With DFT (LDA), we obtain for a (001) film of MoSi2 (about 8 Å thick, with Al for the outermost Si) a mean NN distance of 2.571 angstrom, a thickness between the outermost atoms of 6.508 angstrom and a substituent–host NN distance in the slab of 2.587 angstrom.
Calculations on the AlCu2Ni(11-20) surface (R-3m) (film 6.5 angstroms in thickness) with DFT-PBEsol yield a mean NN distance of 2.428 angstrom, a distance between the top and bottom atomic planes of the slab of 5.767 angstrom and a smallest interatomic separation of 2.291 angstrom.
With DFT-PBE, we obtain for the Heusler SnNi2Li(110) surface (film 8.5 angstroms in thickness) a mean NN distance of 2.528 angstrom, a distance between the top and bottom atomic planes of the slab of 6.966 angstrom and a smallest interatomic separation of 2.428 angstrom.
With PBE+D3(BJ), we obtain for a sheet of HfSeTe (P3m1) (3 layers) a mean NN distance of 2.737 angstrom, a thickness between the outermost atoms of 16.16 angstrom and a mean interlayer spacing ⟨d⟩ of 6.386 angstrom.
With DFT-PBEsol, we obtain for the Ag2BaS2(11-20) surface (P-3m1) (film 4.3 angstroms in thickness) a mean NN distance of 2.553 angstrom, a distance between the top and bottom atomic planes of the slab of 2.241 angstrom and a smallest interatomic separation of 2.429 angstrom.
With DFT-PBE, we obtain for the Sn2CuPt(010) surface (Pnnm) (film 3.6 angstroms in thickness) a mean NN distance of 2.652 angstrom, a distance between the top and bottom atomic planes of the slab of 1.795 angstrom and a smallest interatomic separation of 2.651 angstrom.
With r²SCAN+D3(BJ), we obtain for an ultrathin sheet of MoSeTe (P-3m1) (1 monolayer) a mean NN distance of 2.599 angstrom, a thickness between the outermost atoms of 3.459 angstrom and a lattice parameter along the a axis of 3.420 angstrom.
Calculations on the ordered MnS0.5Te0.5(11-20) surface (R3m) (film 6.3 angstroms in thickness) with DFT-PBE yield a mean NN distance of 2.441 angstrom, a distance between the top and bottom atomic planes of the slab of 4.806 angstrom and a smallest interatomic separation of 2.324 angstrom.
With DFT-PBEsol, we obtain for the BAlN2(010) surface (Pmn2_1) (film 5.0 angstroms in thickness) a mean NN distance of 1.633 angstrom, a distance between the top and bottom atomic planes of the slab of 4.045 angstrom and a smallest interatomic separation of 1.523 angstrom.
Calculations on the (100) surface of HgZn2SeTe2 (Imm2) (8.6 Å film) with DFT-PBEsol yield a mean NN distance of 2.542 angstrom, a distance between the top and bottom atomic planes of the slab of 6.939 angstrom and a smallest interatomic separation of 2.389 angstrom.
With DFT-PBEsol, we obtain for the Cu2La(11-20) surface (P6/mmm) (film 4.3 angstroms in thickness) a mean NN distance of 2.595 angstrom, a distance between the top and bottom atomic planes of the slab of 2.103 angstrom and a smallest interatomic separation of 2.428 angstrom.
With DFT-r2SCAN, we obtain for the NiPtSi2(110) surface (P4mm) (film 6.9 angstroms in thickness) a mean NN distance of 2.350 angstrom, a distance between the top and bottom atomic planes of the slab of 4.742 angstrom and a smallest interatomic separation of 2.304 angstrom.